| compound | space group | case | functional | remark | unstable stacking fault energy γ_usf with relaxation only normal to the slip plane [mJ/m²] | u_max/u_slip on the γ-line, with relaxation only perpendicular to the slip plane | maximum restoring stress, relaxation along the plane normal only [GPa] |
|---|---|---|---|---|---|---|---|
| AlAs (aluminum arsenide) | F-43m, #216 | shear displacement of 1/2[1-10] across the (111) slip plane, shuffle set, 2% biaxial compressive strain in the slip plane | DFT-r2SCAN | not checked against measurements | 1188 | 0.5 | 10.10 |